First-principles data

At the ωB97M-V//r2SCAN+rVV10 level, the reaction O-[C4H12NSi]* + HfCl4 → O-HfCl3* + [C4H12NSi]Cl at a full inhibitor layer of bis(dimethylamino)dimethylsilane (bound by SiMe2(NMe2)2 + H* → SiC4H12N* + C2H7N; 2.0 per nm²) on β-Si3N4(0001) with 6.0 OH and 6.0 NH per nm² (1.50 nm² cell) (remark: not checked against measurements; the slab has a lower form) shows an apparent activation energy relative to the separated reactants of 1.31 eV, an activation energy Ea referenced to the adsorbed state of 2.27 eV, a reaction energy before product desorption, relative to the separated reactants of -0.13 eV and an overall reaction energy, separated reactants to separated products of 0.38 eV. According to rev-vdW-DF2//r2SCAN+rVV10, the reaction Ru(EtCp)2 → C14H17Ru* + H* (by C-H scission, on the surface's metal atoms; Ru(EtCp)2 = bis(ethylcyclopentadienyl)ruthenium) at a full inhibitor layer of hexanethiol (bound by HexSH → C6H13S* + ½ H2; 5.6 per nm²) on clean TiN(100) surface (1.78 nm² periodic slab model) (remark: not checked against measurements; from a constrained structure, not a true saddle) has an apparent activation energy relative to the separated reactants of 6.82 eV and an ETS(inhibited) − ETS(uninhibited), each at its best site of 6.33 eV. At the optB88-vdW//r2SCAN+rVV10 level, the reaction O-H* + WF6 → O-WF5* + HF at a full inhibitor layer of bis(dimethylamino)dimethylsilane (bound by SiMe2(NMe2)2 + H* → SiC4H12N* + C2H7N; 2.1 per nm²), less one molecule per cell, on amorphous SiO2 with 4.1 OH per nm² (1.45 nm² cell) (remark: not checked against measurements; one patch of a glass that a learned potential made; the reference layer relaxed to a lower form; the slab has a lower form) shows an apparent activation energy relative to the separated reactants of 0.58 eV, an activation energy Ea referenced to the adsorbed state of 1.17 eV, an ETS(inhibited) − ETS(uninhibited), each at its best site of 0.48 eV, a reaction energy before product desorption, relative to the separated reactants of 0.28 eV and an overall reaction energy, separated reactants to separated products of 0.33 eV. According to r2SCAN+rVV10, the reaction Hf(NO3)4 → HfN4O12* (with its ring open) at a full inhibitor layer of aniline (bound by aniline → C6H6N* + ½ H2; 2.0 per nm²) on bare W(110) (1.48 nm² cell) (remark: not checked against measurements; from a constrained structure, not a true saddle) has an apparent activation energy relative to the separated reactants of -3.95 eV.